Simulation summary

Crystal	System	Method	Total spin population on the Al atoms [electrons]	Total spin population on the N atoms [electrons]	Total spin population on the S atoms [electrons]
AlN	Al monovacancy adjacent to S substituting for N, defect charge -1, electron spin 1/2, point symmetry ~C1	PBEsol on HSE06 geometries	0.03	0.92	0.05